Compound, Case, Method, Remark, ¹⁷⁵Lu hyperfine tensor principal value of least absolute size [MHz], Principal ¹⁷⁵Lu hyperfine value (middle in size) [MHz], Principal ¹⁷⁵Lu hyperfine value (largest in size) [MHz]
monoclinic HfO2, "Lu-for-Hf substitution neighboring a Lu-for-Hf substitution, charge -1, spin 1/2, about C1 symmetry, nucleus: Lu with 7 O at 2.15 to 2.32 Å, part of the defect, 2.3 Å from the atom with the most spin", HSE, this charge is never the stable one; the isotropic part lacks core polarization, -27.6, -29.0, -30.7